Relaxed structures from a DFT study of an O vacancy near the interface of SiO2 on the polar faces of Al0.25Ga0.75N

They can include metastable forms and reference structures, such as a clean host or a free molecule. Learned potentials proposed many of the starting structures, and made any amorphous part.

A periodic cell (Al20Ga59H6N75O72Si33), relaxed in r2SCAN:
265
Lattice="11.4786 0 0 -0.4415 11.4701 0 0.8757 -0.6175 24.9292" pbc="T T T"
N 8.481 7.214 0.46
N 4.643 11.071 0.634
N 9.433 4.171 0.652
N 6.254 4.926 0.74
N 3.302 5.753 0.71
N 0.185 6.47 0.686
N 5.401 7.968 0.652
N 1.922 0.313 0.799
N 1.074 3.372 0.8
N 10.802 9.571 0.834
N 7.795 10.344 0.845
N 10.428 1.126 0.872
N 7.26 1.925 0.856
N 2.352 8.79 0.915
N 4.166 2.69 0.979
Ga 8.058 5.423 1.234
Ga 10.311 7.727 1.231
Ga 3.755 0.835 1.349
Ga 11.19 4.704 1.306
Ga 7.216 8.535 1.308
Ga 4.082 9.312 1.34
Ga 6.809 0.111 1.373
Al 0.659 1.609 1.404
Ga 9.067 2.395 1.367
Ga 2.819 3.981 1.416
Al 5.029 6.204 1.376
Ga 1.927 7.051 1.385
Al 1.106 9.998 1.398
Al 9.518 10.854 1.413
Ga 5.944 3.19 1.494
N 8.058 5.459 3.225
N 10.293 7.73 3.212
N 6.797 0.11 3.316
N 3.739 0.857 3.31
N 0.663 1.647 3.278
N 9.009 2.409 3.318
N 11.194 4.694 3.257
N 5.023 6.236 3.279
N 7.175 8.493 3.255
N 4.168 9.248 3.333
N 1.085 10.017 3.305
N 9.46 10.804 3.292
N 5.938 3.22 3.408
N 2.835 4.004 3.35
N 1.975 6.974 3.364
Ga 1.961 0.342 3.92
Ga 10.358 1.13 3.912
Ga 4.147 2.661 3.945
Ga 1.053 3.438 3.928
Ga 9.418 4.214 3.904
Al 6.341 4.99 3.917
Al 3.283 5.744 3.943
Ga 0.17 6.476 3.904
Ga 8.535 7.231 3.89
Al 5.453 7.997 3.91
Al 2.4 8.764 3.883
Ga 10.783 9.513 3.896
Ga 7.681 10.288 3.916
Ga 7.245 1.891 3.964
Ga 4.603 11.038 3.961
N 6.347 4.981 5.814
N 3.261 5.753 5.84
N 8.539 7.252 5.847
N 5.442 8.024 5.813
N 2.42 8.745 5.832
N 10.778 9.517 5.839
N 1.954 0.358 5.855
N 10.34 1.12 5.852
N 7.215 1.849 5.901
N 4.135 2.658 5.887
N 1.01 3.45 5.866
N 9.461 4.219 5.858
N 0.189 6.453 5.873
N 7.64 10.317 5.877
N 4.619 11.025 5.919
Al 1.943 6.988 6.423
Al 6.787 0.099 6.494
Ga 3.717 0.854 6.497
Ga 0.63 1.635 6.484
Ga 9.003 2.405 6.453
Ga 5.918 3.195 6.488
Ga 2.796 3.959 6.463
Al 11.198 4.699 6.458
Ga 8.1 5.468 6.515
Ga 5.035 6.247 6.523
Ga 10.314 7.747 6.476
Ga 7.199 8.513 6.511
Al 4.157 9.261 6.459
Ga 1.072 10.036 6.462
Ga 9.445 10.792 6.459
N 11.196 4.668 8.344
N 1.94 6.963 8.331
N 6.778 0.113 8.39
N 3.685 0.893 8.45
N 0.66 1.585 8.427
N 8.993 2.39 8.375
N 5.879 3.232 8.445
N 2.819 3.92 8.399
N 10.289 7.775 8.423
N 4.194 9.236 8.377
N 1.079 10.102 8.433
N 9.452 10.776 8.396
N 8.05 5.448 8.472
N 5.076 6.248 8.513
N 7.151 8.486 8.476
Al 4.129 2.682 8.947
Ga 0.131 6.465 8.949
Ga 2.393 8.764 8.918
Ga 10.322 1.11 8.984
Ga 7.223 1.915 9.025
Ga 1.042 3.395 9.05
Ga 9.43 4.169 9.024
Ga 3.285 5.688 9.034
Ga 7.673 10.287 9.013
Ga 4.574 11.047 9.032
Al 1.968 0.375 9.059
Al 6.334 4.954 9.14
Ga 8.529 7.243 9.115
Ga 10.793 9.543 9.083
Al 5.436 8.012 9.158
N 4.093 2.735 10.781
N 10.308 1.123 10.889
N 9.44 4.105 10.937
N 0.163 6.489 10.878
N 2.371 8.69 10.855
N 7.703 10.291 10.931
N 1.998 0.395 11.013
N 7.263 1.917 10.978
N 0.998 3.312 10.996
N 3.211 5.725 11.021
N 4.539 11.025 11.021
N 6.321 4.934 11.103
N 8.547 7.242 11.057
N 10.838 9.58 11.086
Al 1.886 6.958 11.185
N 5.352 8.079 11.153
Ga 6.799 0.114 11.525
Ga 3.814 1.007 11.518
Ga 11.204 4.675 11.532
Ga 9.443 10.832 11.54
Al 0.556 1.542 11.579
Al 9.026 2.371 11.564
Ga 5.827 3.083 11.574
Ga 1.189 10.053 11.585
Ga 2.757 3.897 11.655
Ga 8.164 5.407 11.664
Ga 7.226 8.538 11.692
Al 3.952 9.338 11.654
Ga 4.977 6.216 11.807
Ga 10.342 7.742 11.752
O 5.064 1.942 13.014
O 2.652 9.748 13.107
O 11.705 0.954 13.196
H 2.806 3.796 13.172
O 6.934 -0.075 13.297
O 9.297 2.125 13.258
O 11.364 5.133 13.277
H 10.546 7.855 13.267
O 8.663 5.235 13.388
O 7.522 8.902 13.465
O 4.959 6.041 13.639
O 9.078 11.027 13.752
Si 10.281 1.072 13.968
Si 7.493 10.398 14.044
Si 10.054 5.226 14.197
Si 5.174 2.242 14.624
O 3.211 7.677 14.626
Si 2.963 9.265 14.675
O 6.339 3.395 14.756
O 4.366 10.01 14.908
Si 4.09 6.343 14.963
O 3.684 2.674 15.089
O 10.119 3.995 15.238
O 2.958 5.2 15.231
O 10.049 6.544 15.18
O 10.591 1.444 15.509
O 5.576 0.995 15.556
O 6.895 10.457 15.561
O 1.112 3.217 15.674
Si 2.655 3.707 15.783
O 1.831 9.548 15.798
Si 5.347 10.893 15.843
O 7.692 5.581 15.884
Si 11.028 2.94 16.018
Si 7.073 4.061 16.052
Si 8.887 6.66 16.278
O 4.97 6.565 16.351
O 8.572 8.258 16.508
O 10.846 9.673 16.617
O 8.092 3 16.728
O 5.871 4.244 17.13
Si 0.89 9.377 17.125
O 2.98 3.7 17.345
Si 9.405 9.391 17.332
O 4.855 10.544 17.335
O 10.579 3.048 17.585
O 8.543 10.738 17.625
Si 5.509 5.727 17.669
O 9.39 6.173 17.742
O 0.946 7.888 17.823
Si 9.017 2.954 18.07
O 1.377 10.48 18.232
O 6.833 6.25 18.505
Si 3.032 4.545 18.696
O 4.301 5.562 18.727
O 1.699 5.461 18.831
O 9.817 8.903 18.827
O 8.82 1.579 18.873
Si 8.354 5.762 18.919
Si 4.876 10.995 18.884
Si 8.409 0.03 18.959
O 4.425 0.87 19.083
O 8.517 4.151 19.061
O 6.836 -0.078 19.179
Si 1.282 6.991 19.155
Si 1.637 -0.469 19.776
O 3.216 3.379 19.785
O 2.594 7.685 19.805
O 4.393 9.696 19.758
O 2.089 1.056 20.046
Si 3.528 1.82 20.066
O 11.525 6.866 20.226
Si 9.892 9.831 20.167
O 11.126 10.858 20.169
O 8.843 6.479 20.281
O 8.593 10.768 20.265
Si 3.223 8.942 20.608
O 2.044 10.052 20.776
Si 10.136 7.117 21.023
O 9.997 8.706 21.299
O 4.353 1.955 21.444
O 5.769 -0.179 22.133
Si 5.228 1.256 22.585
O 10.049 6.514 22.558
Si 3.135 8.194 22.866
O 1.791 7.338 23.072
O 5.93 8.704 23.071
O 5.428 4.552 23.208
O 1.621 0.28 23.29
O 10.429 1.956 23.33
O 6.381 2.116 23.33
O 11.485 4.401 23.256
O 2.754 4.701 23.327
O 8.806 4.083 23.358
O 7.329 6.325 23.361
O 4.436 6.867 23.493
O 8.58 8.38 23.548
O 3.028 9.699 23.541
O 8.145 -0.527 23.593
O 10.282 10.331 23.579
Ga 5.95 10.434 23.591
O 4.113 0.831 23.747
Ga 7.022 3.834 23.721
Ga 1.23 5.665 23.666
Si 8.902 6.806 23.664
Ga 11.389 0.525 23.822
Si 10.268 3.494 23.762
Si 6.093 7.334 23.824
Si 4.151 5.187 23.866
Si 2.945 -0.273 23.967
Si 8.816 9.894 24.005
H 2.012 2.799 24.707
H 11.67 9.029 24.74
H 8.083 1.268 24.761
H 5.118 2.089 24.893

A periodic cell (Al20Ga59H6N75O72Si33, charge +1, net moment 1 μB), relaxed in r2SCAN:
265
Lattice="11.4786 0 0 -0.4415 11.4701 0 0.8757 -0.6175 24.9292" pbc="T T T"
N 8.447 7.155 0.459
N 9.389 4.097 0.627
N 5.356 7.898 0.647
N 4.594 10.991 0.592
N 6.215 4.861 0.72
N 3.259 5.674 0.718
N 0.131 6.368 0.717
N 2.261 8.702 0.724
N 1.886 0.219 0.755
N 7.216 1.856 0.834
N 1.037 3.292 0.79
N 10.756 9.498 0.83
N 7.751 10.283 0.837
N 10.397 1.06 0.869
N 4.126 2.618 0.951
Ga 8.02 5.355 1.236
Ga 3.723 0.769 1.333
Ga 11.135 4.6 1.332
Ga 10.259 7.647 1.25
Ga 7.188 8.474 1.324
Ga 4.09 9.259 1.34
Ga 6.763 0.048 1.364
Al 0.627 1.536 1.4
Ga 9.02 2.327 1.367
Ga 2.779 3.89 1.427
Al 4.998 6.127 1.382
Ga 1.858 6.896 1.428
Al 1.016 9.965 1.42
Al 9.47 10.792 1.417
Ga 5.905 3.123 1.484
N 8.022 5.396 3.216
N 10.256 7.665 3.214
N 6.753 0.046 3.3
N 3.703 0.795 3.286
N 0.637 1.574 3.266
N 8.972 2.347 3.306
N 2.799 3.944 3.348
N 11.16 4.622 3.266
N 4.987 6.173 3.273
N 1.947 6.936 3.345
N 7.131 8.436 3.255
N 4.094 9.175 3.285
N 1.074 9.929 3.279
N 9.429 10.742 3.285
N 5.901 3.161 3.392
Ga 1.936 0.282 3.923
Ga 10.322 1.071 3.914
Ga 1.021 3.368 3.94
Ga 9.377 4.149 3.917
Al 6.31 4.927 3.922
Ga 0.123 6.409 3.919
Ga 8.492 7.168 3.899
Al 5.413 7.933 3.908
Al 2.363 8.7 3.944
Ga 10.74 9.447 3.902
Ga 7.644 10.233 3.923
Ga 7.207 1.833 3.964
Ga 4.117 2.601 3.95
Al 3.256 5.68 3.95
Ga 4.563 10.982 3.956
N 1.925 0.299 5.848
N 10.31 1.07 5.845
N 6.315 4.93 5.813
N 3.228 5.703 5.835
N 8.506 7.2 5.845
N 5.403 7.978 5.801
N 2.392 8.689 5.844
N 10.75 9.466 5.831
N 7.184 1.8 5.896
N 4.106 2.604 5.884
N 0.983 3.397 5.867
N 9.431 4.169 5.859
N 0.167 6.399 5.872
N 7.609 10.269 5.872
N 4.586 10.968 5.904
Al 1.915 6.929 6.445
Al 6.757 0.051 6.492
Ga 3.689 0.803 6.502
Ga 0.597 1.584 6.484
Ga 8.974 2.356 6.459
Ga 5.889 3.147 6.498
Ga 2.769 3.907 6.472
Al 11.168 4.644 6.467
Ga 8.07 5.417 6.524
Ga 5.005 6.198 6.53
Ga 10.281 7.694 6.478
Ga 7.167 8.465 6.511
Al 4.131 9.21 6.476
Ga 1.037 9.983 6.474
Ga 9.414 10.746 6.461
N 11.172 4.626 8.348
N 1.92 6.919 8.339
N 6.751 0.077 8.382
N 0.631 1.547 8.42
N 8.97 2.357 8.377
N 2.801 3.88 8.403
N 10.263 7.729 8.415
N 4.168 9.195 8.382
N 1.05 10.049 8.427
N 9.424 10.741 8.393
N 3.657 0.851 8.454
N 5.854 3.197 8.453
N 8.028 5.407 8.475
N 5.052 6.211 8.517
N 7.126 8.449 8.47
Ga 2.368 8.719 8.933
Al 1.927 0.326 9.036
Ga 10.296 1.075 8.986
Ga 7.203 1.877 9.027
Al 4.107 2.644 8.957
Ga 9.407 4.134 9.04
Ga 0.108 6.425 8.952
Ga 7.644 10.251 9.01
Ga 4.556 11.005 9.031
Ga 1.024 3.357 9.051
Al 6.316 4.923 9.149
Ga 3.264 5.647 9.053
Ga 8.503 7.205 9.115
Ga 10.759 9.497 9.074
Al 5.416 7.977 9.164
N 4.077 2.691 10.799
N 10.292 1.101 10.894
N 0.143 6.462 10.872
N 2.351 8.657 10.871
N 7.676 10.273 10.928
N 1.941 0.344 10.974
N 7.257 1.892 10.97
N 0.993 3.285 10.996
N 9.428 4.084 10.96
N 3.197 5.691 11.042
N 4.521 10.997 11.03
N 6.319 4.923 11.112
N 8.526 7.219 11.053
N 10.8 9.542 11.069
Al 1.863 6.923 11.217
N 5.341 8.062 11.154
Ga 3.738 0.944 11.423
Ga 6.779 0.102 11.528
Ga 11.202 4.651 11.534
Ga 9.425 10.807 11.509
Al 0.543 1.522 11.563
Al 9.011 2.346 11.574
Ga 5.831 3.077 11.571
Ga 1.143 10.009 11.576
Ga 2.747 3.861 11.681
Ga 8.165 5.395 11.692
Ga 10.317 7.713 11.741
Ga 7.217 8.519 11.692
Al 3.934 9.306 11.662
Ga 4.97 6.205 11.8
O 5.21 2.135 13.075
O 2.656 9.72 13.129
O 11.738 0.997 13.204
H 2.787 3.765 13.205
O 6.974 -0.091 13.299
O 9.303 2.135 13.275
O 11.447 5.142 13.27
H 10.535 7.833 13.253
O 8.751 5.337 13.411
O 7.589 8.898 13.457
O 4.971 6.126 13.641
O 9.136 11.042 13.773
Si 10.318 1.103 13.973
Si 7.57 10.398 14.023
Si 10.15 5.283 14.199
Si 5.326 2.45 14.647
Si 3.06 9.379 14.694
O 6.452 3.632 14.81
O 3.336 7.808 14.791
O 4.402 10.246 14.826
Si 4.179 6.434 14.999
O 3.841 2.808 15.2
O 10.203 4.045 15.238
O 10.215 6.587 15.214
O 3.029 5.314 15.307
O 5.828 1.194 15.519
O 10.662 1.497 15.513
O 6.982 10.487 15.547
O 1.218 3.266 15.689
Si 5.473 11.076 15.709
Si 2.744 3.806 15.829
O 1.986 9.674 15.921
Si 11.123 2.992 16.005
O 7.841 5.719 15.966
Si 7.202 4.206 16.119
O 5.119 6.652 16.348
Si 9.06 6.782 16.303
O 8.812 8.412 16.465
O 8.2 3.107 16.769
O 11.034 9.931 16.829
O 6.014 4.364 17.228
Si 1.028 9.39 17.179
O 4.929 10.793 17.201
O 3.003 3.824 17.417
Si 9.52 9.547 17.375
O 10.701 3.127 17.586
Si 5.629 5.862 17.691
O 8.63 10.875 17.651
O 9.519 6.359 17.804
O 0.986 7.894 17.82
Si 9.146 3.077 18.091
O 6.936 6.404 18.535
O 1.715 10.253 18.575
Si 5.393 -0.176 18.706
Si 3.148 4.705 18.731
O 4.377 5.76 18.713
O 8.954 1.712 18.93
Si 8.451 5.901 18.937
O 9.858 9.009 18.872
Si 8.481 0.185 18.968
O 4.453 1.123 18.96
O 1.803 5.58 18.973
O 6.89 0.145 19.13
O 8.657 4.294 19.064
Si 1.282 7.067 19.218
O 4.344 9.961 19.475
Si 2.867 9.497 19.766
O 2.079 1.321 19.921
O 3.389 3.585 19.861
O 2.519 7.956 19.865
Si 1.615 -0.193 19.975
Si 3.591 2.006 20.025
O 11.56 -0.474 20.16
Si 9.883 9.921 20.212
O 8.874 6.607 20.327
O 11.546 6.954 20.279
O 8.593 10.866 20.284
O 2.169 10.402 20.912
Si 10.16 7.206 21.089
O 10.059 8.809 21.342
O 4.319 1.91 21.439
O 5.779 -0.215 22.081
Si 5.207 1.194 22.565
O 10.086 6.546 22.592
O 5.909 8.607 23.044
O 1.585 0.158 23.238
O 11.43 4.323 23.208
O 5.411 4.593 23.19
O 10.412 1.878 23.297
O 6.311 2.1 23.317
O 8.77 4.005 23.316
O 2.713 4.635 23.323
O 1.73 7.284 23.304
O 7.33 6.262 23.361
O 8.541 8.334 23.528
O 3.047 9.585 23.464
Ga 5.921 10.348 23.53
O 4.339 6.844 23.607
O 10.247 10.275 23.592
O 7.665 10.882 23.568
O 4.083 0.726 23.699
Si 10.222 3.411 23.74
Ga 6.988 3.803 23.708
Ga 1.159 5.545 23.707
Si 8.893 6.771 23.676
Ga 11.367 0.462 23.84
Si 6.086 7.259 23.822
Si 2.92 -0.374 23.92
Si 4.103 5.114 23.882
Si 3.002 8.017 23.915
Si 8.777 9.843 24.007
H 8.044 1.203 24.74
H 1.974 2.728 24.698
H 11.594 8.962 24.736
H 5.085 2.033 24.866

A periodic cell (Al20Ga59H6N75O72Si33, charge +1, net moment 1 μB), relaxed in r2SCAN:
265
Lattice="11.4786 0 0 -0.4415 11.4701 0 0.8757 -0.6175 24.9292" pbc="T T T"
N -0.244 9.132 0.153
N 8.474 7.148 0.463
N 9.386 4.112 0.642
N 4.583 10.977 0.595
N 6.233 4.838 0.738
N 3.286 5.626 0.742
N 0.183 6.298 0.681
N 5.387 7.885 0.67
N 2.203 8.72 0.711
N 1.849 0.286 0.795
N 1.032 3.282 0.835
N 10.34 1.13 0.915
N 7.194 1.844 0.869
N 7.801 10.279 0.885
N 4.115 2.61 0.96
Ga 10.328 7.618 1.102
Ga 8.021 5.364 1.236
Ga 4.034 9.221 1.248
Ga 3.705 0.763 1.316
Ga 11.143 4.587 1.335
Ga 7.188 8.47 1.321
Ga 6.747 0.029 1.363
Al 0.587 1.554 1.445
Ga 8.971 2.373 1.398
Ga 2.773 3.888 1.441
Al 5.006 6.118 1.375
Ga 1.907 6.891 1.367
Al 0.891 10.04 1.446
Ga 5.884 3.117 1.503
Al 9.448 10.912 1.571
N 10.262 7.714 3.117
N 8.015 5.422 3.224
N 4.072 9.178 3.249
N 6.715 0.057 3.31
N 3.676 0.807 3.288
N 0.597 1.598 3.314
N 8.938 2.384 3.342
N 11.142 4.644 3.277
N 4.982 6.176 3.279
N 1.944 6.941 3.319
N 7.12 8.452 3.263
N 1.052 9.952 3.303
N 5.881 3.171 3.414
N 2.784 3.945 3.371
N 9.342 10.814 3.417
Ga 1.912 0.304 3.927
Ga 1.005 3.395 3.949
Ga 9.361 4.184 3.923
Al 6.299 4.943 3.919
Al 3.246 5.69 3.934
Ga 0.121 6.447 3.87
Ga 8.501 7.201 3.858
Al 5.391 7.943 3.88
Al 2.351 8.707 3.91
Ga 10.704 9.492 3.858
Ga 4.523 10.977 3.932
Ga 10.29 1.132 3.971
Ga 7.178 1.839 3.974
Ga 4.098 2.605 3.953
Ga 7.579 10.244 3.958
N 6.305 4.947 5.816
N 3.213 5.72 5.83
N 0.149 6.426 5.845
N 8.502 7.224 5.821
N 5.386 7.994 5.79
N 2.376 8.705 5.831
N 10.729 9.486 5.812
N 1.906 0.32 5.858
N 10.291 1.104 5.893
N 7.165 1.813 5.91
N 4.091 2.616 5.894
N 0.968 3.42 5.88
N 9.415 4.192 5.869
N 7.575 10.281 5.905
N 4.563 10.98 5.899
Al 1.899 6.949 6.424
Ga 1.018 9.996 6.45
Ga 9.394 10.761 6.448
Al 6.728 0.066 6.497
Ga 3.673 0.814 6.496
Ga 0.587 1.608 6.493
Ga 8.948 2.385 6.471
Ga 5.874 3.165 6.493
Ga 2.756 3.927 6.463
Al 11.154 4.673 6.455
Ga 8.059 5.445 6.51
Ga 4.989 6.216 6.513
Ga 10.271 7.719 6.458
Ga 7.149 8.473 6.501
Al 4.113 9.224 6.461
N 11.159 4.649 8.341
N 1.905 6.937 8.329
N 6.734 0.094 8.391
N 0.622 1.567 8.429
N 8.953 2.377 8.387
N 2.788 3.899 8.398
N 10.251 7.751 8.404
N 4.154 9.21 8.377
N 1.038 10.066 8.417
N 9.413 10.756 8.389
N 3.647 0.866 8.454
N 5.843 3.215 8.45
N 8.017 5.43 8.466
N 5.04 6.228 8.509
N 7.112 8.46 8.467
Al 4.096 2.664 8.945
Ga 0.092 6.446 8.94
Ga 2.354 8.736 8.917
Al 1.917 0.343 9.027
Ga 10.281 1.091 8.977
Ga 7.186 1.896 9.028
Ga 1.011 3.38 9.043
Ga 9.395 4.156 9.031
Ga 3.253 5.665 9.037
Ga 7.633 10.265 8.999
Ga 4.542 11.018 9.024
Al 6.306 4.941 9.138
Ga 8.494 7.223 9.106
Ga 10.748 9.517 9.064
Al 5.403 7.99 9.155
N 4.067 2.713 10.789
N 10.283 1.115 10.886
N 9.419 4.1 10.95
N 0.13 6.48 10.861
N 2.34 8.672 10.863
N 7.669 10.286 10.919
N 1.944 0.362 10.973
N 7.245 1.909 10.971
N 0.983 3.304 10.988
N 3.188 5.709 11.029
N 8.52 7.237 11.046
N 4.511 11.012 11.027
N 6.31 4.937 11.103
N 10.799 9.564 11.066
Al 1.852 6.935 11.186
N 5.328 8.077 11.152
Ga 3.74 0.967 11.396
Ga 6.774 0.117 11.521
Ga 11.19 4.667 11.525
Ga 9.416 10.825 11.512
Al 0.534 1.54 11.552
Al 9.004 2.363 11.566
Ga 5.818 3.092 11.572
Ga 1.142 10.029 11.557
Ga 2.735 3.881 11.675
Ga 8.158 5.41 11.684
Ga 10.31 7.731 11.737
Ga 7.208 8.534 11.683
Al 3.922 9.323 11.655
Ga 4.961 6.214 11.795
O 5.176 2.123 13.06
O 2.627 9.752 13.12
O 11.736 1 13.189
H 2.785 3.783 13.197
H 10.548 7.858 13.246
O 6.972 -0.081 13.289
O 9.306 2.148 13.264
O 11.446 5.158 13.257
O 8.753 5.345 13.396
O 7.587 8.909 13.446
O 4.971 6.091 13.631
O 9.134 11.053 13.743
Si 10.318 1.114 13.961
Si 7.567 10.407 14.014
Si 10.149 5.288 14.19
Si 5.309 2.442 14.636
O 3.331 7.796 14.696
Si 3.054 9.371 14.678
O 6.454 3.608 14.783
O 4.41 10.22 14.8
Si 4.172 6.43 14.982
O 3.832 2.82 15.194
O 10.202 4.045 15.221
O 10.213 6.591 15.201
O 3.022 5.319 15.316
O 5.797 1.177 15.503
O 10.661 1.5 15.5
O 6.984 10.497 15.537
O 1.213 3.271 15.69
Si 5.464 11.062 15.701
Si 2.739 3.811 15.845
O 7.837 5.72 15.935
O 2.011 9.638 15.928
Si 11.117 2.997 16.002
Si 7.195 4.207 16.091
O 5.106 6.679 16.328
Si 9.057 6.778 16.294
O 8.822 8.408 16.464
O 8.189 3.115 16.756
O 11.066 9.896 16.826
O 5.994 4.378 17.181
Si 1.058 9.358 17.198
O 4.925 10.763 17.188
O 2.994 3.818 17.431
Si 9.549 9.533 17.375
O 10.685 3.13 17.578
O 8.67 10.87 17.638
Si 5.623 5.875 17.667
O 9.515 6.34 17.787
O 1.023 7.859 17.832
Si 9.129 3.078 18.084
O 6.937 6.406 18.503
O 1.737 10.232 18.581
Si 5.41 -0.217 18.7
O 4.38 5.762 18.694
Si 3.173 4.684 18.755
O 8.938 1.707 18.91
Si 8.446 5.902 18.93
O 9.884 8.999 18.874
Si 8.503 0.167 18.956
O 4.487 1.093 18.95
O 1.827 5.549 19.025
O 6.914 0.086 19.105
O 8.64 4.292 19.059
Si 1.302 7.04 19.245
O 4.362 9.923 19.467
Si 2.889 9.474 19.801
O 2.129 1.318 19.924
O 3.472 3.559 19.866
O 2.522 7.941 19.895
Si 1.649 -0.192 19.965
Si 3.658 1.977 20.045
O 11.593 -0.48 20.155
Si 9.915 9.913 20.214
O 8.869 6.621 20.309
O 11.536 6.931 20.265
O 8.63 10.865 20.275
O 2.194 10.412 20.918
Si 10.162 7.19 21.09
O 10.086 8.8 21.347
O 4.421 1.849 21.437
O 5.75 -0.341 22.082
Si 5.269 1.1 22.583
O 10.081 6.504 22.575
O 1.824 7.071 23.084
O 5.951 8.553 23.088
O 5.352 4.077 23.246
O 11.444 4.245 23.199
O 1.54 0.481 23.324
O 6.488 1.852 23.343
O 10.268 1.852 23.329
O 8.772 4.023 23.333
O 2.774 4.447 23.383
O 7.357 6.209 23.378
O 4.632 6.491 23.533
O 2.561 9.659 23.477
Ga 5.956 10.278 23.535
O 8.611 8.308 23.561
O 7.702 10.834 23.609
O 4.103 0.683 23.703
Ga 7.026 3.637 23.723
Ga 1.256 5.404 23.657
Si 8.897 6.727 23.672
O 10.307 10.264 23.655
Si 10.207 3.399 23.751
Si 6.074 7.17 23.816
Ga 11.3 0.511 23.889
Si 4.198 4.958 23.864
Si 2.809 -0.252 23.953
Si 2.131 8.228 24.128
Si 8.825 9.811 24.05
H 11.441 9.059 24.522
H 1.979 2.705 24.741
H 8.014 1.193 24.773
H 5.057 2.039 24.875
